Simulation summary

| formula | case | functional | remark | result |
|---|---|---|---|---|
| Si0.62Mg0.17Y0.11Al0.1O0.593N0.755 glass | - | r²SCAN+rVV10 | a learned potential made the glass | density 3.21 g cm⁻³ |
| Ge35Se49Te16 glass | - | r²SCAN with HSE06's shift | a learned potential made the glass; this method failed a lab check: Tauc gap, between like materials | calculated Eg (Tauc) 1.051 eV |
| Fe68B12Ni12C8 glass | - | DFT-r2SCAN | a learned potential made the glass | density 7.490 g cm⁻³; average coordination number 11.935; mean bond length ⟨d⟩ 2.459 Å; energy of formation from the elements 0.103 eV/atom |
| Ge27As23Se31S19 glass | - | r²SCAN+rVV10 | a learned potential made the glass; this method failed its lab check; its conductivities tend to be low | Allen-Feldman thermal conductivity at 600 K 0.169 W m-1 K-1 |
| 68.4SiO2-13.2Al2O3-10.5Na2O-7.9B2O3 glass (mol%) | - | r²SCAN+rVV10 | a learned potential made the glass; this method failed its lab check; its conductivities tend to be low | Allen-Feldman thermal conductivity at 600 K 0.948 W m-1 K-1 |
| 48Ta2O5-14.6Al2O3-29.3ZrO2-8.1SiO2 glass (mol%) | - | r²SCAN+rVV10 | a learned potential made the glass; this method failed its lab check; its conductivities tend to be low | Allen-Feldman thermal conductivity at 100 K 0.372 W m-1 K-1; Allen-Feldman thermal conductivity at 150 K 0.509 W m-1 K-1; Allen-Feldman thermal conductivity at 200 K 0.610 W m-1 K-1; Allen-Feldman thermal conductivity at 250 K 0.685 W m-1 K-1; Allen-Feldman thermal conductivity at 400 K 0.816 W m-1 K-1; Allen-Feldman thermal conductivity at 500 K 0.860 W m-1 K-1 |
| Ge9Te80Se11 glass | - | r²SCAN with HSE06's shift | a learned potential made the glass; this method failed a lab check: Tauc gap, between like materials | calculated Eg (Tauc) 0.598 eV |
| Te33.33O66.67 glass | point defect F_O, site-averaged | DFT-HSE06 | this method missed its lab check; a learned potential made the glass; only 2 of 6 sites gave a value | vertical level position in the gap measured from EV, charge change -1 to 0 0.86 eV; Ec − E_vert(-1→0) 3.11 eV |